{"formula": "barium manganese arsenide Ba2MnAs2", "sg": "Ibam, #72", "xc": "r²SCAN+rVV10", "remark": "without LO-TO splitting", "ω_max(Γ) [cm-1]": 213}